Computed values

Within LAK + defect scattering theory, off-center O on Si's site in ZrSi (space group Cmcm) (remark: not checked against measurements) is found to have an orientationally averaged specific residual resistivity (dilute limit) of 33.4 μΩ cm per at.%. Within LAK + defect scattering theory, a Zr atom occupying a Ni lattice site in AlNi (space group Pm-3m) (remark: not checked against measurements) is found to have a dilute-limit defect resistivity per at.% of 19.3 μΩ cm per at.%.